First-principles data

- zinc-blende GaSb [F-43m], antimony vacancy defect adjacent to a silicon dopant on an antimony site: hybrid DFT (HSE06) (remark: Si_Sb–v_Sb(-2) can rearrange into a lower defect; the host may rearrange around Si_Sb–v_Sb(-2); Si_Sb–v_Sb can rearrange into a lower defect; v_Sb(-1) can rearrange into a lower defect; v_Sb can rearrange into a lower defect) complex binding energy ((Si_Sb–Vac_Sb)^{2-} from Si_Sb^{-} + Vac_Sb^{-}, energy released on pairing) -0.04 eV
- monoclinic HfO2, tantalum dopant on a hafnium site adjacent to a nitrogen dopant on an oxygen site: DFT (r2SCAN) (remark: the host may rearrange around N_O–Ta_Hf(+5)) complex binding energy ((N_O–Ta_Hf)^{5+} from N_O^{4+} + Ta_Hf^{+}, energy released on pairing) -0.94 eV